formula  symmetry  system  theory  result
TiSnO4  P-421m  -  HSE06  calculated band gap 3.49 eV
Ga4TiO8  C2/m  interstitial Na  r2SCAN, against HSE06's band edges  defect's donor level, below the conduction-band bottom 0.72 eV; defect's deepest level, from the nearer band edge 0.72 eV
RbOCN  Ima2  -  r²SCAN  shear modulus 11 GPa; Young's modulus 29 GPa
CeRh3B2  P6/mmm  (10-12) surface  r²SCAN  work function 3.65 eV
CaNd5In3  P-62m  -  r²SCAN  energy of formation -0.51 eV per atom
PdMoZr2  No. 123  -  r2SCAN+rVV10  mean surface energy of the equilibrium shape 2.29 J/m²; share of the equilibrium shape on its main form of face 28 %; flatness of the equilibrium shape 1.17; elongation of the equilibrium shape 1; sphericity of the equilibrium shape 0.96; formation energy of a 5 nm particle -0.078 eV per atom
Ca2HfO4  Pbam  (111) surface  r²SCAN  adsorption energy of NH3 on a metal or metalloid ion -1.02 eV
(21-1)-oriented CrFeY2O6 surface  No. 14  -  r²SCAN  surface energy 1.47 J/m²
Zn3Pd2Ba  No. 63  neutral missing Ba atom  r2SCAN+rVV10  change of the net moment by a vacancy 0.00 μB
(11-20)-oriented ZnMgSe2 surface  No. 160  -  r²SCAN  ionization potential 6.16 eV
MgLa8SrSi6O26  No. 143  -  r²SCAN  volume 13.6 Å³ per atom
columbite-type cadmium metatantalate  -  -  HSE06  calculated band gap 5.69 eV